First-principles data

CuBSeS (010) surface [Cc, monoclinic], Se-terminated, with Cu beneath, from the bulk band edges / HSE06 / VBM depth below vacuum 5.54 eV
Cu2SiTe3 (11-1) surface [Cc, monoclinic], terminated by 2 Te, with CuSi beneath, from the bulk band edges / r²SCAN+rVV10 / VBM depth below vacuum 4.62 eV
half-Heusler ScNiSb (110) surface, ScNiSb-terminated, with ScNiSb beneath, from the bulk band edges / HSE06 / VBM depth below vacuum 3.94 eV
OsBr4 (011) surface [Pbca, orthorhombic], terminated by Br (out of OsBr3), with Br (out of OsBr3), OsBr2 (out of OsBr3), Br, OsBr2 (out of OsBr3) and Br beneath, from the bulk band edges / HSE06 / VBM depth below vacuum 6.53 eV
cubic YOF [F-43m], (211) surface, ending in half a plane of YOF over YOF, from the bulk band edges / r2SCAN / VBM depth below vacuum 6.67 eV
Sb3AsSe6 (10-1) surface [P2_1/m, monoclinic], Se-terminated, with As, Se and Sb beneath, from the bulk band edges / r²SCAN+rVV10 / VBM depth below vacuum 4.89 eV
double perovskite Ca2MnWO6 (001) surface, O-terminated, with 2 Ca beneath, from the bulk band edges / r²SCAN+U / VBM depth below vacuum 3.62 eV
antifluorite Rb2O [Fm-3m], (331) surface, ending in Rb over O, from the bulk band edges / HSE06 / VBM depth below vacuum 2.57 eV
Ba8Sb4H2O (101) surface [I4/mmm, tetragonal], terminated by half a layer of BaO, with Ba beneath, from the bulk band edges / r²SCAN+rVV10 / VBM depth below vacuum 2.49 eV
CsTbP4O12 (100) surface [P2_1, monoclinic], O-terminated, with O and P beneath, from the bulk band edges / HSE06 (remark: 4f levels left out) / VBM depth below vacuum 9.39 eV
As2Se3 [C2/m], (001) surface, ending in As over Se, from the bulk band edges / HSE06 / VBM depth below vacuum 5.04 eV
AgCd2AlS4 (110) surface [I-42m, tetragonal], AgAlS2-terminated, with S beneath, from the bulk band edges / HSE06 / VBM depth below vacuum 6.70 eV
InSbSe3 (102) surface [Pnma, orthorhombic], Se-terminated, with InSbSe beneath, from the bulk band edges / r²SCAN+rVV10 / VBM depth below vacuum 5.91 eV
Bi2W2O9 [Pbcn], (310) surface, ending in O (out of 3 O) over O, W, Bi, O, 2 O, 2 O (out of 3 O) and O, from the bulk band edges / r2SCAN / VBM depth below vacuum 7.67 eV
C8H8CoN4O2S2 (010) surface [P2_1/c, monoclinic], H-terminated, with H and C beneath, from the bulk band edges / r²SCAN+rVV10 / VBM depth below vacuum 4.96 eV
Ba3CaRu2O9 (01-11) surface [P-3m1, trigonal], terminated by Ba (out of Ba3O), with O beneath, from the bulk band edges / HSE06 / VBM depth below vacuum 4.40 eV
Zn2P2S6 (010) surface [C2/m, monoclinic], ZnS2-terminated, with P2S2 beneath, from the bulk band edges / r²SCAN+rVV10 / VBM depth below vacuum 6.04 eV
CaZn2N2 (0001) surface [P-3m1, trigonal], Zn-terminated, with N beneath, from the bulk band edges / r2SCAN / VBM depth below vacuum 3.94 eV
LaP7 [P21/c], (001) surface, ending in P over P, P and P, from the bulk band edges / HSE06 / VBM depth below vacuum 5.91 eV
rossite (CaV2O6·4H2O), (001) surface, H-terminated, with H and O beneath, from the bulk band edges / r2SCAN / VBM depth below vacuum 8.69 eV
Co2IrO6 [P42/mnm], (110) surface, ending in O (out of 3 O) over 2 O (out of 3 O) and Co4Ir2O6, from the bulk band edges / r²SCAN+U / VBM depth below vacuum 6.68 eV
Ca3MgTe4 (111) surface [P4/mmm, tetragonal], terminated by half a layer of MgTe, with CaTe beneath, from the bulk band edges / r²SCAN+rVV10 / VBM depth below vacuum 4.82 eV
half-Heusler TiRhSb (100) surface [F-43m, cubic], Rh-terminated, with TiSb beneath, from the bulk band edges / HSE06 / VBM depth below vacuum 4.59 eV
La4O4Se2S [Amm2], (010) surface, ending in S (out of La4O4Se2S) over La4O4S (out of La4O4Se2S) and La4O4Se2S, from the bulk band edges / HSE06 / VBM depth below vacuum 5.31 eV
Ti2Fe2RhIrAl2 (100) surface [P-4m2, tetragonal], TiFeRhAl-terminated, with TiFeIrAl beneath, from the bulk band edges / HSE06 / VBM depth below vacuum 4.61 eV
ordered Hg0.5Zn0.5S (010) surface [Pmc2_1, orthorhombic], HgS-terminated, with Zn beneath, from the bulk band edges / HSE06 / VBM depth below vacuum 6.31 eV
C10H15CaNO9P2 (010) surface [P-1, triclinic], H-terminated, with O, 3 H, H2O2, H, C2H and CaC4HO4 beneath, from the bulk band edges / r²SCAN+rVV10 / VBM depth below vacuum 6.97 eV
YTi2O5 [Pmmn], (021) surface, ending in O (out of TiO) over O, Ti (out of TiO) and O, from the bulk band edges / r2SCAN / VBM depth below vacuum 4.84 eV
KTlO2 (10-11) surface [R-3m, rhombohedral], terminated by half a layer of K, with O beneath, from the bulk band edges / r2SCAN / VBM depth below vacuum 4.10 eV
BaAg2GeSeS3 (11-1) surface [P1, triclinic], Ag-terminated, with 2 S beneath, from the bulk band edges / HSE06 / VBM depth below vacuum 5.09 eV
CaNbF7 (010) surface [P2_1/m, monoclinic], F-terminated, with F and CaNbF3 beneath, from the bulk band edges / r2SCAN / VBM depth below vacuum 10.08 eV
chalcopyrite CuAlSe2 (101) surface [I-42d, tetragonal], Cu-terminated, with Se and Cu beneath, from the bulk band edges / HSE06 / VBM depth below vacuum 5.80 eV